## an O vacancy with added N near the interface of amorphous Al2O3 on amorphous In3GaZn2O8, 0.4 Å into the amorphous Al2O3 from interface 2
DFT-HSE06 results
remark: one site in one model
total spin moment in charge state +1: 0.00 Bohr magnetons
shortest bond distance from the N atom, to a neighbouring O, charge state +1: 1.482 angstrom
partial charge of the nitrogen atom from intrinsic atomic orbitals, charge state +1: -0.68 e

## methyl-functionalized amorphous SiO<sub>2</sub> (model of SiOCH) with 2.8 Si-CH<sub>3</sub>/nm² and 1.4 OH/nm², reaction [C4H11O3Si]* + Ru(tmm)(CO)3 → [C4H11O3Si]Ru(tmm)(CO)2* + CO (Ru(tmm)(CO)3 = tricarbonyl(trimethylenemethane)ruthenium) at a full inhibitor layer of butyltrihydroxysilane (bound by Si(nBu)(OH)3 → SiC4H11O3* + H*; 2.8 per nm²), less one molecule per cell,, A = 1.45 nm², P = 10 Pa
transition-state theory on ωB97M-V//r2SCAN+rVV10 results
remark: not checked against measurements; an unconfirmed saddle; one patch of a glass that a learned potential made; the slab may have a lower form; with estimated vibrations
activation energy for reaction out of the adsorbed state from the Arrhenius equation at 250 °C: 1.92 eV
base-10 logarithm of the unimolecular rate constant from the adsorbed state in s⁻¹ at 250 °C: -5.4
log10 of the rate constant of the reverse reaction in s⁻¹ at 250 °C: 6.9
log10 of the reaction probability per surface collision at 250 °C: -15.9